Calculated properties

Calculations on the Hf-Zr-Fe-Co compound HfZrFeCo in F-43m with r2SCAN yield an interband ε2 (0.5 eV) of 38, an interband ε2 (0.75 eV) of 17, an interband ε2 (1 eV) of 15, an interband ε2 (1.25 eV) of 14, an interband ε2 (1.5 eV) of 14 and an interband ε2 (2 eV) of 23. Calculations on the La-Co-Sn compound La2Co3Sn in R-3m with r2SCAN yield a net magnetic moment of 0.63 μB per atom.